DFT results

With DFT (PBE), we obtain for Al2InGa2P3As2 in Cm a closest atom–atom distance of 2.384 Å.